* diamond (C), substitutional Ca atom (Ca_C), defect conc. 1E20/cm³, charge 0: PBEsol (partly with r2SCAN force constants) + T-matrix and Boltzmann transport (remark: the same calculation in r2SCAN missed its lab check; rough, as its electronic state depends on the k-points; the force constants are rough; sensitive to a small gap between the defect's levels) mean phonon-defect scattering rate at 4 THz (mass perturbation only) 0.29 ns⁻¹, mean phonon-defect scattering rate at 6 THz (mass perturbation only) 1.9 ns⁻¹, mean phonon-defect scattering rate at 8 THz (mass perturbation only) 9.0 ns⁻¹, mean phonon-defect scattering rate at 12 THz (mass perturbation only) 170 ns⁻¹, mean phonon-defect scattering rate at 16 THz (mass perturbation only) 110 ns⁻¹, mean phonon-defect scattering rate at 24 THz (mass perturbation only) 71 ns⁻¹
* 4H-SiC (space group P63mc), Mn on Si's site, 4H polytype, quasi-cubic (k) Si site, charge -1, 4 unpaired electrons, no free-carrier scattering, 1e20 defects/cm³: r2SCAN + T-matrix and Boltzmann transport (remark: this method missed its lab check on dopants that give free carriers; leaves out scattering by the defect's spin or reorientation; rough, as its electronic state depends on the k-points; sensitive to a small gap between the defect's levels) mean phonon-defect scattering rate at 2 THz (mass perturbation only) 0.070 ns⁻¹, mean phonon-defect scattering rate at 3 THz (mass perturbation only) 0.41 ns⁻¹, mean phonon-defect scattering rate at 4 THz (mass perturbation only) 1.6 ns⁻¹, mean phonon-defect scattering rate at 6 THz (mass perturbation only) 18 ns⁻¹, mean phonon-defect scattering rate at 8 THz (mass perturbation only) 100 ns⁻¹, mean phonon-defect scattering rate at 12 THz (mass perturbation only) 42 ns⁻¹
* monoclinic O2Zr, Mg incorporated on the Zr sublattice (Mg_Zr), q = -2, defect density 1×10²⁰ cm⁻³, without phonon-carrier scattering: HSE06 (partly with r2SCAN force constants) + T-matrix and Boltzmann transport (remark: the same calculation in r2SCAN missed its lab check on dopants that give free carriers; the host's anharmonic force constants fit less well than usual) mean phonon-defect scattering rate at 8 THz (mass perturbation only) 49 ns⁻¹
* beta-Ga2O3 (space group C2/m, #12), Sr incorporated on the Ga sublattice (Sr_Ga), octahedrally coordinated Ga site, q = -1, defect density 1e20 cm⁻³, without phonon-carrier scattering: HSE06 (partly with r2SCAN force constants) + T-matrix and Boltzmann transport (remark: the same calculation in r2SCAN missed its lab check on dopants that give free carriers) mean phonon-defect scattering rate at 1.5 THz (mass perturbation only) 0.030 ns⁻¹, mean phonon-defect scattering rate at 2 THz (mass perturbation only) 0.12 ns⁻¹, mean phonon-defect scattering rate at 3 THz (mass perturbation only) 0.85 ns⁻¹, mean phonon-defect scattering rate at 4 THz (mass perturbation only) 6.1 ns⁻¹, mean phonon-defect scattering rate at 6 THz (mass perturbation only) 4.3 ns⁻¹
* GaInO4Zn (space group R3m, #160), Ca incorporated on the Ga sublattice (Ca_Ga), ordered host, 1×10²⁰ defects per cm³ in charge state -1, excluding free-carrier scattering: HSE06 (partly with r2SCAN force constants) + T-matrix and Boltzmann transport (remark: the same calculation in r2SCAN missed its lab check on dopants that give free carriers; the real, disordered material conducts heat much less well) mean phonon-defect scattering rate at 1.5 THz (mass perturbation only) 0.087 ns⁻¹, mean phonon-defect scattering rate at 4 THz (mass perturbation only) 1.6 ns⁻¹